ωB97X-D3(BJ) gives the product complex for the gas-phase ligand-exchange reaction Ga(CH₃)₃ + AlCl₃ → Ga(CH₃)₂Cl + Al(CH₃)Cl₂ (S = 0) a Al-C distance (bond that the reaction forms) of 1.93 Å and a Al-C Mayer bond order (bond that the reaction forms) of 1.14.
ωB97X-D3(BJ) predicts that the reactant complex of the gas-phase ligand exchange Ni(CH2CHCH2)Cp + AlCl3 → NiCpCl + Al(CH2CHCH2)Cl2 (S = 0) (remark: spin-contaminated) has a Al-C distance (bond that the reaction forms) of 3.20 Å and a Al-C Mayer bond order (bond that the reaction forms) of 0.02.
ωB97X-D3(BJ) gives the transition state of the gas-phase ligand exchange Ni(CH2CHCH2)Cp + Al(CH3)3 → Ni(CH3)Cp + Al(CH2CHCH2)(CH3)2 (step 1 of the 2-step singlet mechanism) (remark: spin-contaminated) a Al-C distance (bond that the reaction forms) of 2.28 Å and a Al-C Mayer bond order (bond that the reaction forms) of 0.42.
ωB97X-D3(BJ) predicts that the product complex for the gas-phase ligand-exchange reaction Ga(CH₃)₃ + Al(C₂H₅)₃ → Ga(C₂H₅)(CH₃)₂ + Al(C₂H₅)₂(CH₃) (S = 0) has a Al-C distance (bond that the reaction forms) of 2.13 Å and a Al-C Mayer bond order (bond that the reaction forms) of 0.61.
ωB97X-D3(BJ) predicts that the vapor-phase ligand metathesis of AlH(CH₃)₂ with Al(C₂H₅)₃ giving AlH(C₂H₅)(CH₃) and Al(C₂H₅)₂(CH₃) has a Al-C distance (new bond in the first product) of 1.96 Å, a Al-C Mayer bond order (new bond in the first product) of 1.02, a Hirshfeld charge on the Al in the first product of 0.55 e, a Al-C distance (new bond in the second product) of 1.96 Å, a Al-C Mayer bond order (new bond in the second product) of 1.08 and a Hirshfeld charge on the Al in the second product of 0.58 e.
ωB97X-D3(BJ) predicts that the reactant complex of the gas-phase reaction Al(CH3CH(CH3)O)(CH3)2 + SiF(OH)(OSiH3)2 → Al(OSiF(OSiH3)2)(CH3CH(CH3)O)(CH3) + CH4 (singlet; second reactant: a molecular model of a silanol beside a fluoride; surface modeled: silica) has a Al-C distance (bond that the reaction breaks) of 1.96 Å, a Al-C Mayer bond order (bond that the reaction breaks) of 1.14, a H-O distance (bond that the reaction breaks) of 0.96 Å, a H-O Mayer bond order (bond that the reaction breaks) of 0.90, a Al-O distance (bond that the reaction forms) of 1.97 Å and a Al-O Mayer bond order (bond that the reaction forms) of 0.47.
ωB97X-D3(BJ) predicts that the transition state of the gas-phase ligand exchange Pt(MeCp)(CH3)3 + AlH3 → PtH(MeCp)(CH3)2 + AlH2(CH3) (singlet path, step 1 of 2) has a Al-C distance (bond that the reaction forms) of 2.36 Å and a Al-C Mayer bond order (bond that the reaction forms) of 0.33.
ωB97X-D3(BJ) gives the Al(CH₃)₃···Si(NH₂)(OSiH₃)₃ reactant complex leading to Al(NHSi(OSiH₃)₃)(CH₃)₂ and CH₄ in the gas phase (singlet; second reactant: a molecular model of an amino group on oxide; surface modeled: silicon oxynitride) a Al-C distance (bond that the reaction breaks) of 1.98 Å, a Al-C Mayer bond order (bond that the reaction breaks) of 1.05, a H-N distance (bond that the reaction breaks) of 1.02 Å, a H-N Mayer bond order (bond that the reaction breaks) of 0.89, a Al-N distance (bond that the reaction forms) of 2.09 Å and a Al-N Mayer bond order (bond that the reaction forms) of 0.48.